First-principles data

CH3CH2C(O)CHCHCCH(ads) on Mo(110) | r2SCAN+rVV10//rev-vdW-DF2 (remark: the same calculation in rev-vdW-DF2 missed its lab check on binding energies) | Gibbs free energy change on adsorption (harmonic) at 200 °C and 10 Pa -5.20 eV | Gibbs free energy change on adsorption (harmonic) at 300 °C and 10 Pa -4.85 eV | Gibbs free energy change on adsorption (harmonic) at 400 °C and 10 Pa -4.51 eV
EtCpH adsorbed on Ru/Si-terminated CsCl-type RuSi(110), EtCpH: 1-ethylcyclopentadiene | optB88-vdW//rev-vdW-DF2 (remark: the same calculation in rev-vdW-DF2 missed its lab check on binding energies) | Gibbs free energy change on adsorption (harmonic) at 200 °C and 10 Pa 0.12 eV | Gibbs free energy change on adsorption (harmonic) at 300 °C and 10 Pa 0.42 eV | Gibbs free energy change on adsorption (harmonic) at 400 °C and 10 Pa 0.72 eV
atomic Br adsorbed on Mo/Si-terminated tetragonal MoSi2(110) | optB88-vdW//rev-vdW-DF2 (remark: the same calculation in rev-vdW-DF2 missed its lab check on binding energies) | Gibbs free energy change on adsorption (harmonic) at 200 °C and 10 Pa -2.34 eV | Gibbs free energy change on adsorption (harmonic) at 300 °C and 10 Pa -2.14 eV | Gibbs free energy change on adsorption (harmonic) at 400 °C and 10 Pa -1.94 eV
Al(C2H5)Cl2 adsorbed on Al/Sc-terminated Al3Sc(111) | r2SCAN+rVV10//rev-vdW-DF2 (remark: the same calculation in rev-vdW-DF2 missed its lab check on binding energies) | Gibbs free energy change on adsorption (harmonic) at 200 °C and 10 Pa -0.54 eV | Gibbs free energy change on adsorption (harmonic) at 300 °C and 10 Pa -0.28 eV | Gibbs free energy change on adsorption (harmonic) at 400 °C and 10 Pa -0.02 eV
HN(CH3)2 adsorbate on the N/Ti-terminated TiN(100) facet | rev-vdW-DF2 (remark: this method missed its lab check on binding energies) | Gibbs free energy change on adsorption (harmonic) at 200 °C and 10 Pa 0.26 eV | Gibbs free energy change on adsorption (harmonic) at 300 °C and 10 Pa 0.51 eV | Gibbs free energy change on adsorption (harmonic) at 400 °C and 10 Pa 0.76 eV
HCl adsorbed at the Al-terminated γ-TiAl(110) surface | r2SCAN+rVV10//rev-vdW-DF2 (remark: the same calculation in rev-vdW-DF2 missed its lab check on binding energies; the slab's lower magnetic state isn't used) | Gibbs free energy change on adsorption (harmonic) at 200 °C and 10 Pa 0.70 eV | Gibbs free energy change on adsorption (harmonic) at 300 °C and 10 Pa 0.90 eV | Gibbs free energy change on adsorption (harmonic) at 400 °C and 10 Pa 1.09 eV
AlH2(Me-amd) on Rh(111), Me-amd: N,N'-dimethylacetamidinate | optB88-vdW//rev-vdW-DF2 (remark: the same calculation in rev-vdW-DF2 missed its lab check on binding energies; a bond is so stretched that an adsorbate may be little more than its pieces; some starts fell apart, so it may be short-lived) | Gibbs free energy change on adsorption (harmonic) at 200 °C and 10 Pa -2.28 eV | Gibbs free energy change on adsorption (harmonic) at 300 °C and 10 Pa -2.03 eV | Gibbs free energy change on adsorption (harmonic) at 400 °C and 10 Pa -1.77 eV
C6H6(ads) on W(110) | rev-vdW-DF2 (remark: this method missed its lab check on binding energies) | Gibbs free energy change on adsorption (harmonic) at 200 °C and 10 Pa -1.35 eV | Gibbs free energy change on adsorption (harmonic) at 300 °C and 10 Pa -1.09 eV | Gibbs free energy change on adsorption (harmonic) at 400 °C and 10 Pa -0.84 eV
Ti(C6H6)2 adsorbed on Si-terminated C49-TiSi2(021) (axes a < c < b) | r2SCAN+rVV10//rev-vdW-DF2 (remark: the same calculation in rev-vdW-DF2 missed its lab check on binding energies) | Gibbs free energy change on adsorption (harmonic) at 200 °C and 10 Pa 0.35 eV | Gibbs free energy change on adsorption (harmonic) at 300 °C and 10 Pa 0.60 eV | Gibbs free energy change on adsorption (harmonic) at 400 °C and 10 Pa 0.86 eV
IrH(PF3)4 on the silicon-terminated IrSi(011) surface, Miller index referred to axes b < a < c | rev-vdW-DF2 (remark: this method missed its lab check on binding energies) | Gibbs free energy change on adsorption (harmonic) at 200 °C and 10 Pa 0.58 eV | Gibbs free energy change on adsorption (harmonic) at 300 °C and 10 Pa 0.89 eV | Gibbs free energy change on adsorption (harmonic) at 400 °C and 10 Pa 1.20 eV
NH3 adsorbed on Al/Ir-terminated IrAl(110) | rev-vdW-DF2 (remark: this method missed its lab check on binding energies) | Gibbs free energy change on adsorption (harmonic) at 200 °C and 10 Pa 0.21 eV | Gibbs free energy change on adsorption (harmonic) at 300 °C and 10 Pa 0.43 eV | Gibbs free energy change on adsorption (harmonic) at 400 °C and 10 Pa 0.65 eV
CH2CCH2 adsorbed on the (100) facet of RuAl with Al as the terminating layer | r2SCAN+rVV10//rev-vdW-DF2 (remark: the same calculation in rev-vdW-DF2 missed its lab check on binding energies) | Gibbs free energy change on adsorption (harmonic) at 200 °C and 10 Pa -0.41 eV | Gibbs free energy change on adsorption (harmonic) at 300 °C and 10 Pa -0.14 eV | Gibbs free energy change on adsorption (harmonic) at 400 °C and 10 Pa 0.12 eV